formula, case, functional, remark, harmonic wavenumber (intensity-weighted mean) [cm-1], harmonic wavenumber with D in place of H [cm-1]
α-quartz SiO2(0001) with 9.7 geminal silanols per nm², "band of the antisymmetric Si-O stretch of OH bonded to Si (mixed with the bend of OH bonded to Si; 2 modes per cell) at the reacting site before the step O-H* + HfCl4 → O-HfCl3* + HCl, supercell cross-section 1.4 nm²", r2SCAN+rVV10, such values missed their lab check in r2SCAN+rVV10, 960, 967